a-SiO2 functionalized with OH at 4.1 groups/nm², C atom (in C6H16N, which has no bond to the surface; bonded to 3 H and C; one of 3 alike) of reacted NEt3 (turned into C6H16N (with H from the slab, with no bond to the surface)), coverage 0.69 per nm² by PBEsol ΔSCF on r²SCAN+rVV10 geometries (remark: its lab check passed, but had no case like this; one small patch, and a learned potential made the glass; the surface is metastable, as it has a lower form; other products may be lower) -> carbon 1s ionisation energy referred to the adsorbate-free surface's vacuum level after calibration against a single measured line 290.82 eV